Computed values

## Sr$_2$Au$_2$Zn [C2/m]
r2SCAN meta-GGA results
bare Drude plasma energy: 3.26 eV
minimum Drude plasma frequency over polarization directions: 2.71 eV
lowest plasmon excitation energy: 8.24 eV
plasmonic quality factor −ε$_1$/ε$_2$ at 633 nm: 0.74
total solar absorptance of an opaque surface: 36 %
T$_{lum}$ (film thickness 10 nm): 40 %

## ZrMn6Ge5Sb [P-6m2]
r2SCAN meta-GGA results
remark: metallic, and in good metals electrons carry most of the heat
bulk modulus divided by modulus of rigidity: 1.48
longitudinal sound velocity v$_L$: 5.51 km/s
S-wave velocity V$_S$: 3.28 km/s
average sound velocity: 3.63 km/s
Θ$_D$: 441 K
minimum lattice contribution to the thermal conductivity: 1.1 W/(m K)

## Rb$_4$At$_3$Br [Cmmm]
r2SCAN+rVV10 results
ΔE$_{hull}$: 14 meV atom⁻¹
density ρ: 4.45 g/cc
SOC-corrected formation energy: -1.533 eV/atom

## FrPbF$_5$ [Imma]
HSE06 hybrid DFT results
calculated E$_g$ (direct): 4.63 eV
bandgap calculated with spin–orbit coupling (SOC): 4.34 eV
calculated lowest direct energy gap with spin–orbit effects: 4.34 eV

## C$_{24}$H$_{12}$I$_4$N$_2$ [P-1]
r2SCAN+rVV10 results
ΔE$_{hull}$: 388 meV atom⁻¹
atomisation energy per atom: 5.23 eV/atom
density ρ: 2.38 g/cc
SOC-corrected formation energy: 0.213 eV/atom

## La$_6$FeBr$_{10}$ [P4$_1$]
r2SCAN+rVV10 results
average Bader charge of La: 1.55 e
average Bader charge of Fe: -1.85 e
average Bader charge of Br: -0.74 e

## CsAgTe [P-6m2]
r2SCAN+rVV10 results
valence-band separation E$_{v1}$ − E$_{v2}$: 0.00 eV

## Mg$_2$RhZn [Pm]
r2SCAN meta-GGA results
L* (CIELAB colour): 77
a* coordinate in CIELAB color space: -1
yellowness (b*): 6
CIELAB chroma C*: 6

## InAl$_3$Sb$_4$ [P-43m]
r2SCAN+rVV10 results
calculated E$_g$ (direct): 1.18 eV
bandgap calculated with spin–orbit coupling (SOC): 0.97 eV

## Sc$_8$CoAl$_3$ [P6$_3$mc]
r2SCAN meta-GGA results
density of states at the Fermi level: 0.21 per eV per atom

## Pt$_5$Zn [Cmmm]
r2SCAN meta-GGA results
elastic shear modulus: 74.9 GPa
modulus of elasticity in tension: 204 GPa
Poisson coefficient: 0.36
density ρ: 19.3 g/cc
bulk modulus: 248 GPa
A$_U$: 0.43

## hydrazine borane (BN$_2$H$_7$)
r2SCAN+rVV10 results
shortest N–H bond length: 1.02 Å
shortest B–H bond length: 1.21 Å

## La$_6$Ga$_2$Al [Immm]
r2SCAN meta-GGA results
number of 5d electrons per lanthanum atom in filled states: 2.1
centroid of the occupied La 5d PDOS (E$_F$ = 0): -1.14 eV
number of 4f electrons per lanthanum atom in filled states: 0.1
centroid of the occupied La 4f PDOS (E$_F$ = 0): -0.73 eV
number of 4s electrons per gallium atom in filled states: 1.1
centroid of the occupied Ga 4s PDOS (E$_F$ = 0): -5.74 eV

## FePt$_2$Zn [Pmmm]
r2SCAN meta-GGA results
C$_{44}$: 96.3 GPa
C$_{55}$: 59.5 GPa
C$_{66}$: 95.5 GPa

## C$_{26}$H$_{34}$N$_4$O$_6$S$_2$ [P-1]
r2SCAN+rVV10 results
shortest C–S bond length: 1.74 Å

## Zr3TeCl7 [P3m1]
r2SCAN+rVV10 results
hole effective mass m$_h$* in the (001) plane: 7.7 mₑ
c-axis hole effective mass: 10 mₑ